Calculated properties

MgZr4InC2 in No. 187, neutral Mg vacancy (VMg), 32-atom simulation cell / r²SCAN / density of states within about 0.4 eV of the Fermi energy 0.482 states/eV per atom
Cs2AuH5 in No. 107, (100) facet, t_film = 12.4 Å / HSE / E_surf 0.14 J/m2